Relaxed structures from a DFT study of a Si vacancy near the interface of SiO2 on relaxed Si0.75Ge0.25(001)

They can include metastable forms and reference structures, such as a clean host or a free molecule. Learned potentials proposed many of the starting structures, and made any amorphous part.

A periodic cell (Ge24H4O72Si111, charge -1, net moment 1 μB), relaxed in r2SCAN:
211
Lattice="10.9898 0 0 0 10.9898 0 0.0872 0.6446 30.3031" pbc="T T T"
H 2.736 8.336 0.046
O 10.609 5.277 0.138
O 10.935 0.377 0.299
O 5.293 9.117 0.421
O 3.504 10.94 0.391
Ge 6.6 1.201 0.541
Ge 1.731 7.312 0.558
Si 4.699 4.712 0.707
Si 6.583 6.265 0.742
Si 0.965 1.543 0.849
Si 9.881 10.196 0.771
Si 9.51 4.367 0.917
Si 5.771 8.231 1.729
Si 2.737 0.392 1.813
Si 5.588 2.9 1.937
Si 2.878 5.69 1.897
Si 0.108 8.493 1.927
Si 8.208 0.198 2.037
Si 10.827 2.964 2.209
Si 8.205 5.653 2.288
Si 4.212 7.094 3.242
Si 1.533 9.815 3.246
Si 4.148 1.6 3.276
Si 1.45 4.328 3.283
Si 9.69 7.145 3.336
Si 6.946 9.665 3.276
Si 9.519 1.538 3.487
Si 6.918 4.14 3.48
Ge 5.504 0.105 4.615
Si 2.854 8.441 4.649
Ge 0.054 0.122 4.677
Si 2.796 2.952 4.675
Ge 5.495 5.63 4.694
Ge 0.054 5.687 4.685
Si 8.335 8.447 4.737
Si 8.264 2.887 4.895
Ge 1.427 1.559 6.077
Si 4.123 4.277 6.12
Si 9.675 4.3 6.13
Ge 6.943 7.027 6.08
Ge 1.463 7.079 6.084
Si 4.157 9.767 6.083
Si 9.676 9.776 6.144
Ge 6.864 1.471 6.156
Si 5.532 8.409 7.444
Si 0.038 2.919 7.473
Si 5.489 2.901 7.493
Si 2.787 5.654 7.487
Si 8.302 5.651 7.486
Si 0.052 8.408 7.498
Si 2.8 11.134 7.455
Si 8.3 11.127 7.517
Si 4.125 1.524 8.837
Si 9.647 1.567 8.845
Si 1.419 4.256 8.823
Si 6.92 4.263 8.818
Si 4.168 7.043 8.816
Si 9.649 7.032 8.84
Si 6.913 9.736 8.823
Si 1.452 9.759 8.843
Si 2.789 2.91 10.192
Si 8.294 2.948 10.213
Ge 5.519 5.633 10.205
Ge 10.991 5.589 10.204
Si 2.833 8.395 10.216
Si 8.273 8.398 10.188
Ge 0.035 11.134 10.204
Ge 5.511 11.107 10.203
Ge 1.437 1.554 11.624
Ge 6.9 1.57 11.579
Si 4.133 4.244 11.59
Ge 1.458 6.954 11.569
Ge 6.929 7.031 11.627
Si 9.612 9.752 11.559
Si 9.612 4.277 11.674
Si 4.182 9.724 11.65
Si 10.99 8.331 12.83
Si 8.285 11.168 12.921
Si 11.001 2.901 13.008
Si 5.52 2.95 12.97
Si 2.805 5.564 13.012
Si 2.824 11.124 12.979
Si 8.263 5.666 13.072
Si 5.538 8.352 13.054
Si 1.346 9.683 14.134
Si 9.633 1.516 14.34
Si 4.186 1.556 14.325
Si 7.005 9.774 14.313
Si 1.415 4.182 14.4
Si 6.79 4.346 14.392
Si 4.186 6.885 14.381
Si 9.696 7.088 14.371
Si 2.69 8.318 15.494
Si 8.233 2.95 15.622
Si 8.854 8.961 15.6
Ge 10.757 10.759 15.605
Ge 5.624 11.149 15.69
Si 2.659 2.669 15.783
Ge 0.065 5.657 15.762
Ge 5.613 5.76 15.973
Ge 3.694 10.041 16.703
Si 1.788 0.576 16.881
Si 4.179 4.098 16.971
Si 1.558 6.997 17.041
Si 7.109 1.515 17.065
Ge 9.623 4.218 17.123
H 10.551 3.186 17.782
Si 8.128 8.524 17.793
O 8.352 0.807 17.927
O 8.079 6.933 18.085
H 3.892 9.592 18.144
Si 5.38 2.519 18.237
O 3.428 4.866 18.285
O 6.63 9.042 18.302
O 0.963 7.533 18.529
O 1.75 0.555 18.562
O 4.269 1.361 18.641
Si 8.723 5.644 18.828
O 9.132 9.424 18.773
Si 8.715 10.938 19.244
O 0.989 5.075 19.303
Si 2.853 1.388 19.416
O 2.2 2.846 19.489
Si 2.438 4.412 19.468
O 5.746 3.179 19.691
Si 0.432 6.533 19.708
O 9.834 6.356 19.783
O 7.764 4.849 19.866
Si 6.434 9.461 19.859
O 9.862 0.67 20.146
O 7.336 10.791 20.126
O 4.894 9.705 20.294
Si 6.462 4.274 20.609
O 7.002 8.266 20.829
O 3.142 0.949 20.939
O 2.977 4.865 20.923
O 5.485 5.519 20.89
O 3.731 7.426 20.906
O 0.903 6.911 21.215
Si 4.045 5.935 21.444
Si 4.137 8.878 21.474
Si 10.295 11.331 21.675
O 9.919 9.778 21.874
O 0.865 0.505 22.042
O 6.793 3.531 22.015
O 2.808 9.616 21.998
Si 2.442 11.189 22.171
Si 6.745 8.137 22.424
O 9.452 1.236 22.718
Si 0.44 6.667 22.742
O 5.236 8.702 22.685
O 6.92 6.614 22.905
O 10.077 7.49 23.019
O 10.939 5.169 23.14
O 3.987 5.941 23.056
Si 9.451 8.948 23.163
O 7.838 8.989 23.256
Si 6.361 3.159 23.526
O 3.018 0.642 23.612
O 5.019 2.277 23.658
O 1.686 7.054 23.717
Si 9.061 1.875 24.145
O 7.51 2.252 24.173
Si 3.052 6.394 24.295
O 9.947 3.18 24.405
O 6.186 4.54 24.362
Si 10.049 4.777 24.441
Si 7.052 5.908 24.353
O 8.598 5.489 24.544
O 10.048 9.517 24.524
Si 3.996 1.457 24.604
O 2.738 5.09 25.178
O 3.862 7.449 25.216
O 9.283 0.865 25.379
O 3.091 2.513 25.42
O 6.48 6.96 25.46
O 4.733 11.509 25.72
O 10.835 5.197 25.784
Si 10.086 10.521 25.753
O 0.66 10.835 25.999
Si 3.187 3.923 26.182
Si 5.149 7.564 26.199
O 5.278 9.115 26.649
O 4.65 4.161 26.82
Si 4.527 10.514 27.002
O 9.441 9.838 27.075
O 2.935 10.279 27.187
Si 10.601 5.118 27.37
Si 1.474 10.905 27.39
O 2.233 3.905 27.461
O 4.938 6.674 27.538
O 9.11 5.634 27.737
O 1.481 1.444 27.854
O 10.768 3.591 27.939
Si 5.175 5.133 27.996
O 0.698 6.125 28.047
O 6.731 4.726 28.135
Si 1.242 2.965 28.29
O 5.049 11.105 28.437
Si 10.098 9.542 28.522
O 0.669 10.016 28.477
Si 7.978 5.429 28.867
O 10.125 7.993 28.929
O 4.448 4.947 29.432
Si 0.326 6.973 29.384
O 7.418 6.814 29.54
H 7.392 2.379 29.607
O 9.283 10.338 29.663
O 1.565 3.062 29.862
O 8.578 4.464 30.04
Si 5.063 11.219 30.082

A periodic cell (Ge24H4O72Si111, charge -1, net moment 1 μB), relaxed in r2SCAN:
211
Lattice="10.9898 0 0 0 10.9898 0 0.0872 0.6446 30.3031" pbc="T T T"
H 2.746 8.338 0.042
O 10.625 5.268 0.136
O 10.947 0.379 0.302
O 5.299 9.121 0.42
O 3.51 10.945 0.39
Ge 6.609 1.203 0.536
Ge 1.742 7.315 0.558
Si 4.705 4.715 0.712
Si 6.587 6.271 0.747
Si 9.891 10.2 0.774
Si 0.976 1.545 0.854
Si 9.517 4.371 0.916
Si 5.778 8.238 1.729
Si 2.749 0.395 1.816
Si 5.601 2.903 1.935
Si 2.888 5.695 1.9
Si 0.12 8.498 1.926
Si 8.217 0.204 2.037
Si 10.834 2.968 2.209
Si 8.216 5.661 2.286
Si 4.223 7.098 3.243
Si 1.547 9.817 3.246
Si 4.163 1.604 3.275
Si 1.46 4.331 3.282
Si 9.704 7.15 3.335
Si 6.956 9.669 3.274
Si 9.531 1.542 3.487
Si 6.934 4.143 3.477
Ge 5.518 0.109 4.615
Si 2.868 8.445 4.65
Ge 0.069 0.127 4.674
Si 2.81 2.956 4.671
Ge 5.51 5.633 4.691
Ge 0.067 5.692 4.683
Si 8.348 8.452 4.733
Si 8.279 2.892 4.895
Ge 1.444 1.563 6.074
Si 4.14 4.279 6.115
Si 9.691 4.305 6.128
Ge 6.961 7.03 6.076
Ge 1.478 7.081 6.081
Si 4.173 9.771 6.082
Si 9.691 9.781 6.138
Ge 6.879 1.474 6.154
Si 5.551 8.412 7.439
Si 0.057 2.924 7.469
Si 5.506 2.905 7.489
Si 2.806 5.655 7.482
Si 8.321 5.656 7.484
Si 0.069 8.415 7.489
Si 2.816 11.138 7.453
Si 8.318 11.131 7.513
Si 4.143 1.528 8.833
Si 9.668 1.571 8.84
Si 1.442 4.256 8.819
Si 6.94 4.266 8.812
Si 4.185 7.046 8.808
Si 9.671 7.041 8.834
Si 6.935 9.736 8.816
Si 1.464 9.764 8.837
Si 2.804 2.906 10.194
Si 8.317 2.952 10.206
Ge 0.029 5.598 10.192
Ge 5.539 5.638 10.195
Si 2.848 8.396 10.204
Si 8.3 8.408 10.186
Ge 0.054 11.142 10.204
Ge 5.528 11.104 10.19
Ge 1.451 1.557 11.635
Ge 6.935 1.552 11.561
Si 4.154 4.25 11.578
Ge 1.476 6.964 11.569
Ge 6.947 7.04 11.613
Si 4.19 9.728 11.633
Si 9.633 9.764 11.565
Si 9.647 4.281 11.655
Si 11.011 8.343 12.833
Si 5.525 2.916 12.933
Si 8.307 11.171 12.941
Si 11.021 2.921 13.017
Si 2.811 5.545 13.007
Si 8.322 5.7 13.033
Si 5.571 8.386 13.033
Si 2.832 11.107 12.978
Si 1.388 9.653 14.16
Si 4.207 1.532 14.313
Si 6.912 4.272 14.291
Si 4.144 6.978 14.329
Si 7.029 9.767 14.335
Si 9.672 1.521 14.35
Si 1.419 4.206 14.433
Si 9.741 7.083 14.373
Si 8.289 2.945 15.645
Si 2.609 8.228 15.593
Si 8.908 8.95 15.624
Ge 10.766 10.725 15.617
Si 2.639 2.617 15.732
Ge 5.419 5.5 15.66
Ge 5.622 11.126 15.694
Ge 0.163 5.766 15.834
Ge 3.682 9.997 16.69
Si 1.781 0.528 16.888
Si 4.112 4.025 16.981
Si 0.748 7.814 17.033
Si 7.107 1.516 17.057
Ge 9.658 4.281 17.108
H 10.555 3.231 17.783
Si 8.141 8.53 17.802
O 8.341 0.817 17.939
O 3.326 4.952 18.136
O 8.003 6.929 18.081
H 3.905 9.608 18.145
Si 5.388 2.515 18.262
O 6.637 9.067 18.296
O 1.76 0.558 18.568
O 4.298 1.346 18.676
O 1.054 7.621 18.689
Si 8.726 5.676 18.828
O 9.123 9.43 18.804
O 0.94 5.096 19.287
Si 8.706 10.948 19.257
Si 2.855 1.415 19.404
O 2.239 2.891 19.364
Si 2.406 4.468 19.373
O 5.757 3.221 19.687
Si 0.438 6.564 19.739
O 9.827 6.435 19.755
O 7.789 4.872 19.887
Si 6.429 9.477 19.854
O 7.327 10.808 20.138
O 9.852 0.678 20.163
O 4.89 9.734 20.288
Si 6.476 4.307 20.618
O 3.006 4.89 20.81
O 6.986 8.276 20.825
O 5.497 5.554 20.889
O 3.725 7.454 20.892
O 3.093 1.028 20.95
O 0.9 6.86 21.266
Si 4.035 5.955 21.406
Si 4.128 8.904 21.462
Si 10.278 11.329 21.692
O 9.926 9.768 21.882
O 6.783 3.551 22.022
O 2.8 9.654 21.969
O 0.842 0.524 22.071
Si 2.422 11.221 22.17
Si 6.73 8.151 22.421
O 9.415 1.217 22.735
O 5.221 8.718 22.679
Si 0.418 6.648 22.782
O 6.909 6.631 22.917
O 3.927 5.921 23.016
O 10.052 7.477 23.038
O 10.921 5.148 23.167
Si 9.441 8.943 23.169
O 7.827 9.004 23.249
Si 6.342 3.178 23.531
O 3.011 0.649 23.613
O 5.003 2.292 23.659
O 1.656 7.048 23.765
Si 9.031 1.862 24.161
O 7.489 2.272 24.185
Si 3.041 6.384 24.287
O 9.935 3.155 24.429
O 6.155 4.56 24.364
Si 7.043 5.915 24.359
Si 10.031 4.752 24.462
O 10.032 9.508 24.534
Si 3.99 1.46 24.606
O 8.58 5.466 24.552
O 2.752 5.08 25.181
O 3.878 7.436 25.187
O 9.236 0.846 25.392
O 3.083 2.503 25.436
O 6.491 6.968 25.475
O 4.736 11.507 25.713
O 10.823 5.179 25.799
Si 10.063 10.514 25.761
O 0.634 10.848 26.002
Si 3.185 3.916 26.191
Si 5.144 7.56 26.194
O 5.259 9.111 26.649
O 4.647 4.142 26.836
Si 4.519 10.517 26.996
O 9.431 9.823 27.085
O 2.923 10.296 27.175
Si 10.598 5.122 27.385
Si 1.46 10.913 27.386
O 2.222 3.911 27.463
O 4.92 6.666 27.528
O 9.109 5.646 27.746
O 1.462 1.45 27.858
O 10.763 3.603 27.972
Si 5.171 5.132 27.999
O 0.697 6.138 28.044
O 6.73 4.734 28.137
Si 1.239 2.97 28.302
O 5.044 11.103 28.433
Si 10.096 9.54 28.53
O 0.666 10.014 28.474
Si 7.974 5.439 28.872
O 10.125 7.995 28.953
O 4.449 4.953 29.438
Si 0.332 6.976 29.389
O 7.414 6.824 29.542
H 7.403 2.381 29.604
O 9.286 10.345 29.668
O 1.583 3.062 29.869
O 8.574 4.474 30.044
Si 5.067 11.221 30.077

A periodic cell (Ge24H4O72Si111, charge -1, net moment 1 μB), relaxed in r2SCAN:
211
Lattice="10.9898 0 0 0 10.9898 0 0.0872 0.6446 30.3031" pbc="T T T"
O 10.617 5.267 0.146
H 2.737 8.338 0.066
O 10.927 0.37 0.309
O 5.281 9.115 0.435
O 3.5 10.944 0.388
Ge 6.602 1.196 0.551
Ge 1.733 7.313 0.577
Si 4.696 4.707 0.706
Si 6.574 6.265 0.748
Si 0.957 1.54 0.844
Si 9.874 10.192 0.789
Si 9.503 4.365 0.914
Si 5.763 8.226 1.739
Si 2.732 0.392 1.811
Si 5.585 2.895 1.94
Si 2.877 5.68 1.904
Si 0.105 8.489 1.939
Si 8.202 0.192 2.054
Si 10.818 2.958 2.207
Si 8.199 5.649 2.288
Si 4.147 1.591 3.277
Si 1.445 4.316 3.284
Si 4.209 7.082 3.251
Si 9.688 7.135 3.341
Si 6.94 9.653 3.284
Si 1.533 9.812 3.25
Si 9.52 1.531 3.495
Si 6.918 4.132 3.482
Ge 5.498 11.082 4.62
Ge 0.054 0.113 4.683
Si 2.793 2.938 4.675
Ge 5.493 5.616 4.699
Ge 0.049 5.673 4.687
Si 2.848 8.43 4.654
Si 8.328 8.431 4.739
Si 8.261 2.877 4.9
Ge 1.431 1.545 6.083
Si 4.121 4.259 6.12
Si 9.675 4.284 6.136
Ge 6.946 7.005 6.085
Ge 1.455 7.065 6.086
Si 4.156 9.749 6.087
Si 9.669 9.763 6.14
Ge 6.862 1.455 6.159
Si 5.537 8.39 7.442
Si 0.041 2.904 7.478
Si 5.486 2.881 7.496
Si 2.784 5.636 7.482
Si 8.299 5.625 7.497
Si 0.031 8.388 7.494
Si 2.798 11.114 7.46
Si 8.302 11.113 7.519
Si 4.128 1.502 8.844
Si 1.421 4.24 8.827
Si 6.921 4.229 8.829
Si 4.172 7.018 8.804
Si 1.432 9.737 8.828
Si 6.92 9.715 8.82
Si 9.651 1.552 8.85
Si 9.638 7.011 8.851
Si 2.787 2.888 10.195
Si 8.302 2.919 10.234
Ge 5.513 5.601 10.2
Ge 10.993 5.573 10.209
Si 2.816 8.367 10.177
Si 8.257 8.371 10.202
Ge 0.03 11.111 10.207
Ge 5.525 11.083 10.201
Ge 1.43 1.536 11.626
Ge 6.932 1.508 11.605
Si 4.142 4.207 11.593
Ge 1.479 6.928 11.563
Ge 6.889 7.01 11.637
Si 4.15 9.701 11.594
Si 9.618 9.715 11.562
Si 9.617 4.272 11.688
Si 0.044 8.327 12.817
Si 5.552 2.915 12.963
Si 10.989 2.869 13.024
Si 2.799 5.515 13.014
Si 5.424 8.309 13.025
Si 2.857 11.118 12.951
Si 8.289 11.063 12.982
Si 8.258 5.674 13.075
Si 1.399 9.695 14.113
Si 4.238 1.51 14.318
Si 9.763 7.06 14.339
Si 6.876 9.681 14.258
Si 9.618 1.48 14.36
Si 1.448 4.112 14.412
Si 6.808 4.325 14.381
Si 4.121 6.846 14.418
Si 2.597 8.27 15.547
Si 8.221 2.916 15.632
Ge 10.892 10.848 15.625
Ge 0.09 5.584 15.747
Ge 5.639 11.067 15.72
Si 2.742 2.642 15.773
Ge 5.66 5.771 15.944
Si 9.726 8.728 16.078
Ge 3.683 9.984 16.716
Si 1.869 0.594 16.885
Si 4.236 4.111 16.939
Si 0.738 7.587 16.907
Si 7.122 1.47 17.082
Ge 9.594 4.211 17.117
H 10.515 3.187 17.8
Si 8.279 8.539 17.918
O 8.378 0.794 17.957
O 3.407 4.959 18.146
Si 5.396 2.514 18.243
O 8.064 6.954 18.199
H 3.899 9.545 18.156
O 6.754 9.121 18.278
O 1.77 0.58 18.566
O 4.294 1.34 18.625
O 0.863 7.614 18.58
Si 8.714 5.621 18.855
O 9.19 9.463 18.967
O 1.006 5.119 19.211
Si 8.728 10.995 19.323
Si 2.878 1.429 19.397
O 2.267 2.905 19.373
Si 2.464 4.478 19.355
O 5.711 3.174 19.711
Si 0.421 6.532 19.707
O 9.834 6.279 19.836
Si 6.463 9.506 19.837
O 7.759 4.792 19.864
O 9.852 0.774 20.211
O 4.909 9.73 20.235
O 7.325 10.851 20.168
Si 6.451 4.259 20.623
O 3.004 4.907 20.816
O 7.003 8.294 20.803
O 3.146 1.043 20.94
O 5.505 5.53 20.899
O 3.752 7.456 20.872
O 0.922 6.879 21.212
Si 4.048 5.96 21.404
Si 4.147 8.916 21.423
Si 10.315 11.406 21.725
O 2.816 9.668 21.925
O 9.949 9.852 21.917
O 6.791 3.523 22.03
O 0.889 0.575 22.063
Si 2.463 11.238 22.155
Si 6.739 8.174 22.398
O 5.233 8.75 22.647
Si 0.43 6.674 22.734
O 9.481 1.303 22.778
O 6.904 6.656 22.903
O 3.942 5.941 23.015
O 10.073 7.521 22.973
O 10.917 5.184 23.149
O 7.835 9.028 23.221
Si 9.448 8.976 23.16
Si 6.366 3.181 23.549
O 3.054 0.636 23.605
O 5.033 2.29 23.685
O 1.666 7.066 23.721
Si 9.07 1.913 24.21
O 7.521 2.299 24.222
Si 7.043 5.944 24.347
Si 3.04 6.401 24.274
O 6.173 4.578 24.355
O 9.953 3.216 24.499
Si 10.041 4.815 24.464
O 8.587 5.522 24.539
Si 4.003 1.464 24.614
O 9.997 9.49 24.561
O 2.743 5.098 25.171
O 3.865 7.456 25.182
O 9.285 0.87 25.416
O 3.077 2.518 25.41
O 6.478 6.989 25.463
O 4.731 11.522 25.741
O 10.832 5.276 25.791
Si 10.067 10.508 25.776
O 0.65 10.793 26.002
Si 3.18 3.927 26.174
Si 5.133 7.572 26.19
O 5.25 9.119 26.654
O 4.643 4.15 26.82
Si 4.518 10.524 27.016
O 9.425 9.836 27.104
O 2.925 10.307 27.214
Si 10.599 5.162 27.375
Si 1.452 10.909 27.397
O 2.222 3.91 27.451
O 4.909 6.67 27.519
O 9.106 5.675 27.743
O 1.419 1.458 27.824
O 10.754 3.629 27.928
Si 5.168 5.135 27.987
O 6.73 4.746 28.118
O 0.704 6.152 28.061
Si 1.217 2.979 28.276
O 5.058 11.104 28.449
Si 10.088 9.544 28.547
O 0.657 10.025 28.496
Si 7.97 5.448 28.863
O 10.12 7.999 28.965
O 4.452 4.948 29.428
Si 0.327 6.981 29.406
O 7.402 6.826 29.544
H 7.398 2.375 29.62
O 9.267 10.338 29.686
O 1.546 3.055 29.849
O 8.57 4.476 30.031
Si 5.063 11.218 30.092

A periodic cell (Ge24H4O72Si111, charge -2), relaxed in r2SCAN:
211
Lattice="10.9898 0 0 0 10.9898 0 0.0872 0.6446 30.3031" pbc="T T T"
H 2.737 8.326 0.046
O 10.609 5.266 0.142
O 10.945 0.372 0.301
O 5.295 9.106 0.419
O 3.504 10.929 0.394
Ge 6.601 1.19 0.542
Ge 1.736 7.305 0.571
Si 4.702 4.703 0.716
Si 6.583 6.259 0.755
Si 9.889 10.193 0.779
Si 0.975 1.536 0.86
Si 9.51 4.359 0.927
Si 5.771 8.226 1.736
Si 2.743 0.38 1.823
Si 5.592 2.89 1.942
Si 2.883 5.681 1.907
Si 0.112 8.488 1.936
Si 8.212 0.192 2.042
Si 10.83 2.956 2.215
Si 8.208 5.646 2.296
Si 4.218 7.086 3.249
Si 4.155 1.589 3.283
Si 1.455 4.318 3.291
Si 9.696 7.137 3.344
Si 6.95 9.656 3.28
Si 1.54 9.806 3.256
Si 9.524 1.53 3.494
Si 6.924 4.128 3.487
Ge 5.511 11.086 4.624
Ge 0.059 0.114 4.684
Si 2.802 2.941 4.682
Ge 5.501 5.619 4.701
Ge 0.06 5.678 4.693
Si 2.86 8.431 4.659
Si 8.338 8.438 4.742
Si 8.27 2.878 4.904
Ge 1.435 1.549 6.085
Si 4.129 4.265 6.127
Si 9.682 4.291 6.138
Ge 6.951 7.015 6.087
Ge 1.47 7.067 6.093
Si 4.165 9.755 6.091
Si 9.681 9.767 6.148
Ge 6.871 1.461 6.166
Si 0.047 2.91 7.481
Si 5.496 2.891 7.503
Si 2.796 5.64 7.496
Si 8.311 5.641 7.497
Si 0.057 8.401 7.5
Si 5.541 8.397 7.451
Si 2.807 11.122 7.463
Si 8.309 11.115 7.527
Si 4.134 1.51 8.847
Si 1.429 4.242 8.834
Si 6.929 4.252 8.827
Si 4.176 7.031 8.823
Si 9.659 7.025 8.847
Si 1.456 9.748 8.849
Si 6.924 9.721 8.831
Si 9.658 1.557 8.852
Si 2.796 2.891 10.204
Si 8.305 2.935 10.221
Ge 5.529 5.623 10.215
Ge 11.005 5.584 10.209
Si 2.836 8.38 10.218
Si 8.284 8.388 10.201
Ge 0.045 11.127 10.215
Ge 5.52 11.088 10.21
Ge 1.443 1.542 11.648
Ge 6.919 1.544 11.583
Si 4.141 4.23 11.594
Ge 1.474 6.94 11.586
Ge 6.934 7.026 11.641
Si 9.622 9.748 11.573
Si 9.627 4.27 11.673
Si 4.183 9.703 11.653
Si 11.004 8.325 12.837
Si 8.294 11.152 12.949
Si 5.531 2.926 12.961
Si 11.013 2.909 13.025
Si 2.824 5.543 13.03
Si 2.828 11.092 12.99
Si 8.286 5.663 13.065
Si 5.535 8.344 13.07
Si 1.392 9.623 14.167
Si 4.201 1.528 14.319
Si 7.016 9.741 14.34
Si 9.662 1.508 14.353
Si 1.421 4.188 14.435
Si 6.82 4.319 14.364
Si 4.197 6.868 14.402
Si 9.726 7.065 14.371
Si 8.265 2.952 15.613
Si 2.637 8.187 15.576
Si 8.912 8.943 15.616
Ge 10.771 10.706 15.615
Ge 5.625 11.121 15.697
Si 2.661 2.631 15.756
Ge 0.162 5.757 15.828
Ge 5.653 5.723 15.942
Ge 3.681 9.976 16.677
Si 1.794 0.53 16.874
Si 4.175 4.088 16.91
Si 7.116 1.527 17.048
Si 0.762 7.808 17.021
Ge 9.645 4.273 17.088
H 10.545 3.225 17.768
Si 8.173 8.54 17.803
O 8.352 0.833 17.942
O 3.356 4.94 18.125
O 8.063 6.958 18.135
H 3.903 9.597 18.137
Si 5.383 2.539 18.214
O 6.668 9.081 18.3
O 1.777 0.549 18.562
O 4.316 1.349 18.652
O 1.053 7.605 18.688
Si 8.747 5.662 18.83
O 9.152 9.45 18.803
O 0.97 5.074 19.277
Si 8.724 10.963 19.251
Si 2.88 1.407 19.384
O 2.257 2.878 19.384
Si 2.441 4.453 19.35
O 5.733 3.239 19.66
Si 0.46 6.535 19.731
O 9.855 6.376 19.793
O 7.799 4.857 19.884
Si 6.457 9.486 19.854
O 9.872 0.69 20.162
O 7.355 10.814 20.151
O 4.918 9.738 20.295
Si 6.472 4.303 20.591
O 3.03 4.885 20.797
O 7.01 8.284 20.831
O 3.127 1.01 20.934
O 5.521 5.565 20.901
O 3.743 7.456 20.888
O 0.93 6.832 21.264
Si 4.048 5.954 21.393
Si 4.151 8.903 21.457
Si 10.303 11.341 21.684
O 9.946 9.784 21.898
O 6.773 3.537 22
O 2.821 9.647 21.973
O 0.868 0.528 22.062
Si 2.448 11.217 22.153
Si 6.749 8.155 22.42
O 9.453 1.242 22.73
O 5.238 8.714 22.683
Si 0.425 6.633 22.77
O 6.931 6.637 22.923
O 3.93 5.922 23.008
O 10.063 7.472 23.016
O 10.918 5.138 23.175
Si 9.458 8.939 23.167
O 7.845 9.005 23.256
Si 6.347 3.174 23.51
O 3.025 0.644 23.606
O 5.009 2.291 23.665
O 1.652 7.031 23.771
Si 9.039 1.863 24.154
O 7.497 2.27 24.164
Si 3.044 6.371 24.278
O 6.167 4.555 24.35
Si 7.05 5.912 24.358
O 9.935 3.153 24.468
Si 10.035 4.751 24.475
O 10.051 9.477 24.546
Si 3.998 1.451 24.603
O 8.587 5.468 24.57
O 2.763 5.063 25.172
O 3.874 7.422 25.189
O 9.224 0.823 25.372
O 3.09 2.487 25.443
O 6.488 6.955 25.48
O 4.744 11.496 25.713
O 10.833 5.184 25.808
Si 10.061 10.504 25.756
O 0.627 10.861 26.003
Si 3.192 3.904 26.188
Si 5.14 7.547 26.194
O 5.254 9.099 26.651
O 4.654 4.132 26.836
Si 4.517 10.506 26.994
O 9.431 9.822 27.086
O 2.92 10.288 27.162
Si 10.604 5.116 27.393
Si 1.46 10.912 27.383
O 2.229 3.904 27.463
O 4.917 6.656 27.531
O 9.112 5.635 27.755
O 1.476 1.445 27.864
O 10.77 3.593 27.972
Si 5.173 5.122 28.002
O 6.733 4.727 28.138
O 0.702 6.127 28.059
Si 1.247 2.965 28.306
O 5.034 11.09 28.435
Si 10.098 9.536 28.53
O 0.668 10.009 28.469
Si 7.976 5.428 28.879
O 10.128 7.99 28.945
O 4.451 4.939 29.439
Si 0.329 6.97 29.4
O 7.415 6.813 29.549
H 7.39 2.367 29.605
O 9.289 10.339 29.669
O 1.585 3.056 29.874
O 8.572 4.459 30.049
Si 5.06 11.207 30.082
